{"compound": "Co atom inserted into amorphous GeSe", "system": "+2 charge state, Fermi level at the middle of the gap, averaged over supercells using the most stable site in each", "method": "HSE06 on r²SCAN geometries", "remark": "not checked against measurements; a learned potential made the glass", "solution energy (against a free Co atom) [eV]": -3.14}